Calculated properties

NiSi [Pnma, No. 62], Sb randomly substituted for Si, 3.1 per 100 lattice sites, or 6% of the Si sites by DFT-PBEsol → typical Sb–Sb NN distance 4.59 Å, typical distance d(Sb–Si) to the closest Si atom 2.80 Å, typical distance d(Sb–Ni) to the closest Ni atom 2.42 Å, typical Si–Si NN distance 2.66 Å, typical distance d(Si–Ni) to the closest Ni atom 2.27 Å, typical Ni–Ni NN distance 2.62 Å